Calculations on rhombohedral copper(III) fluoride (CuF3) [R-3c, #167] (+1.2% biaxial strain in the (10-10) plane) with WC yield an energy relative to the unstrained cell of 1.002 meV/atom and a mean in-plane stress, positive in tension of 1.305 GPa.

Calculations on tetragonal AcZn2VN4 [I-42m, #121] (-2% uniaxial strain along [001]) with MACE-MPA-0+D3(BJ) (machine-learned potential) yield an energy relative to the unstrained cell of 1.646 meV/atom and a uniaxial stress, positive in tension of -2.014 GPa.

With SevenNet-l3i5 (machine-learned potential), we obtain for tetragonal RhCu2In [P4/mmm, #123] (+2.4% uniaxial strain along [001]) an energy relative to the unstrained cell of 1.727 meV/atom and a uniaxial stress, positive in tension of 1.614 GPa.

With GGA-PBEsol, we obtain for rhombohedral Sn7Se5Te2 [R-3m, #166] (+6.75% shear strain between [11-20] and [0001]) an energy relative to the unstrained cell of 19.69 meV/atom and a shear stress of 3.378 GPa.

Calculations on tetragonal CsZn4P3 [P4/mmm, #123] (+2.4% uniaxial strain along [001]) with MACE-MPA-0 (machine-learned potential) yield an energy relative to the unstrained cell of 1.258 meV/atom and a uniaxial stress, positive in tension of 0.753 GPa.

Calculations on tetragonal RuIn3 [P42/mnm, #136] (+1.6% uniaxial strain along [110]) with vdW-DF yield an energy relative to the unstrained cell of 1.982 meV/atom and a uniaxial stress, positive in tension of 1.600 GPa.

Calculations on Al3P2As [P3m1] (+1.5% uniaxial strain along [1-100]) with GFN1-xTB (tight binding) yield an energy relative to the unstrained cell of 1.387 meV/atom and a uniaxial stress, positive in tension of 1.385 GPa.

Calculations on wurtzite GaN [P63mc] (+2.4% uniaxial strain along [1-100]) with GFN1-xTB (tight binding) yield an energy relative to the unstrained cell of 3.351 meV/atom and a uniaxial stress, positive in tension of 3.450 GPa.